At the r2SCAN+SOC level, Ac(OH)$_2$Br [#11] shows a valence-band spin-splitting energy of 0.00 meV, an α (VB spin splitting) of 0.00 eV Å, a spin splitting Δ$_{CB}$ of 0.00 meV and a conduction band spin splitting parameter α$_c$ of 0.00 eV Å.
At the r2SCAN meta-GGA level, Sc$_2$V$_4$Zn$_3$C$_3$ [#15] shows a plasma frequency of 2.21 eV, a root mean square (RMS) electron velocity on the Fermi surface of 2.11 ×10⁵ m/s, a λ × ρ$_0$ of 22.8 ×10⁻¹⁶ Ω m², a minimum plasma frequency of 1.84 eV, a ħω_p (max) of 2.61 eV and a ρ × λ (best axis) of 16.9 ×10⁻¹⁶ Ω m².
At the r2SCAN meta-GGA level, Ce2PdGa10 [I4/mmm] shows a mean net atomic charge of Ce from Bader analysis of 1.44 e, a mean net atomic charge of Pd from Bader analysis of -0.94 e and a mean net atomic charge of Ga from Bader analysis of -0.19 e.
According to r2SCAN meta-GGA, Hf$_2$Rh$_3$Pd$_3$ [#47] has a 5d-projected electron count per Hf site in the occupied bands of 2.8, a band center ε_5d − E$_F$ of occupied Hf states of -2.95 eV, a 4d-projected electron count per Rh site in the occupied bands of 8.3, a band center ε_4d − E$_F$ of occupied Rh states of -2.39 eV, a 4d-projected electron count per Pd site in the occupied bands of 9.2 and a band center ε_4d − E$_F$ of occupied Pd states of -3.34 eV.
According to r2SCAN+U, CaLaTiO$_4$ [#39] has an effective mass of electrons of 1.90 m_0.
At the r2SCAN meta-GGA level, NiPd$_3$Cu$_4$ [#71] shows a plasma frequency of 5.50 eV, a root mean square (RMS) electron velocity on the Fermi surface of 4.77 ×10⁵ m/s, a λ × ρ$_0$ of 9.49 ×10⁻¹⁶ Ω m², a minimum plasma frequency of 4.91 eV, a ħω_p (max) of 5.99 eV and a ρ × λ (best axis) of 7.45 ×10⁻¹⁶ Ω m².
At the r2SCAN+rVV10 level, C$_6$H$_5$FeO$_5$S [#15] shows a heat of formation of -0.55 eV/atom.
At the r2SCAN meta-GGA level, ScAgBi$_2$ [#123] shows an average volume of scandium atoms by Bader partitioning of 13.3 Å³, an average volume of silver atoms by Bader partitioning of 22.1 Å³ and an average volume of bismuth atoms by Bader partitioning of 31.2 Å³.
According to r2SCAN meta-GGA, MnCo$_4$Ge$_6$ [#121] has a μ_0M_s of 0.37 T and a P(E$_F$) of 0.0 %.
According to r2SCAN+U, KCuCrF$_6$ [#62] has a heat of formation of -2.71 eV/atom.
At the r2SCAN meta-GGA level, MgRh$_6$Bi$_4$ [#187] shows an imaginary part of the dielectric constant due to interband transitions at 3 eV of 15 and an imaginary part of the dielectric constant due to interband transitions at 5 eV of 7.8.
According to r2SCAN+rVV10, C9H15NO4 [P-1] has a heat of formation of -0.39 eV/atom.
According to r2SCAN+rVV10, C4H16B5NO11 [P1] has a mean net atomic charge of C from Bader analysis of 0.19 e, a mean net atomic charge of H from Bader analysis of 0.32 e, a mean net atomic charge of B from Bader analysis of 2.43 e, a mean net atomic charge of O from Bader analysis of -1.53 e and a mean net atomic charge of N from Bader analysis of -1.15 e.
According to HSE06 hybrid DFT, Ba$_4$YSn$_3$O$_{12}$ [#229] has a calculated E$_g$ of 0.00 eV.
According to r2SCAN meta-GGA, Co$_5$RhPt$_2$ [#107] has a Co 3d contribution to N(E$_F$) in states per eV per Co atom of 0.57, a Rh 4d contribution to N(E$_F$) in states per eV per Rh atom of 0.30 and a Pt 5d contribution to N(E$_F$) in states per eV per Pt atom of 0.21.
According to r2SCAN meta-GGA, Ti$_3$VRh$_2$ [#65] has a 3d-projected electron count per Ti site in the occupied bands of 2.8, a band center ε_3d − E$_F$ of occupied Ti states of -2.16 eV, a 3d-projected electron count per V site in the occupied bands of 4.1, a band center ε_3d − E$_F$ of occupied V states of -1.28 eV, a 4d-projected electron count per Rh site in the occupied bands of 8.3 and a band center ε_4d − E$_F$ of occupied Rh states of -3.58 eV.
At the r2SCAN meta-GGA level, Ca$_2$Ir$_2$ZnSn$_3$ [#8] shows a DOS(E$_F$) of 0.41 per eV per atom.
According to r2SCAN+rVV10, Cs$_2$NpSe$_3$ [#12] has a 5p-projected electron count per Cs site in the occupied bands of 6.0, a cesium 5p band centre (filled states only, valence band top at zero) of -8.16 eV, a 6d-projected electron count per Np site in the occupied bands of 2.2, a 5f-projected electron count per Np site in the occupied bands of 3.9, a neptunium 5f band centre (filled states only, valence band top at zero) of -0.75 eV and a 4p-projected electron count per Se site in the occupied bands of 4.8.
At the r2SCAN meta-GGA level, MgGa$_2$P$_2$ [#194] shows a DOS(E$_F$) of 0.052 per eV per atom.
According to r2SCAN meta-GGA, PdPtAuZn [#216] has a bare conduction-electron plasma energy E$_p$ of 5.89 eV, a plasmonic quality factor −ε$_1$/ε$_2$ at 633 nm of 0.30, an opaque-surface solar absorptance α$_{sol}$ of 36 %, a visible transmittance T$_{vis}$ at a film thickness of 10 nm of 26 % and a mean interband ε″ (800–2500 nm) of 29.
At the r2SCAN meta-GGA level, WCo [#194] shows a cell volume per atom of 12.9 Å³/atom.
At the r2SCAN meta-GGA level, Ag$_3$Au$_3$In [#176] shows a 5p-projected electron count per In site in the occupied bands of 2.6 and a band center ε_5p − E$_F$ of occupied In states of -3.54 eV.
According to r2SCAN meta-GGA, CrPuS$_3$ [#62] has a heat of formation of -1.60 eV/atom.
According to r2SCAN meta-GGA, K$_2$Np$_3$O$_8$(SeO$_3$)$_2$ [#2] has a first-neighbor distance r(Se–O) of 1.70 Å, a first-neighbor distance r(Np–O) of 1.78 Å and a first-neighbor distance r(K–O) of 2.75 Å.